Simulation summary

sX-LDA predicts that Mg2Zn3HgO6 in C2 (remark: doubtful: it includes the strain energy of another functional's geometry) has an alloy formation enthalpy from the C2/m parent compounds Mg5HgO6 and Zn5HgO6 of -0.268 meV atom⁻¹. MACE-MPA-0 (machine-learned potential) predicts that MgZn4HgO6 in C2 (remark: doubtful: the cell and its end members may not have kept one structure) has an alloy formation enthalpy from the C2/m parent compounds Mg5HgO6 and Zn5HgO6 of 2.844 meV atom⁻¹.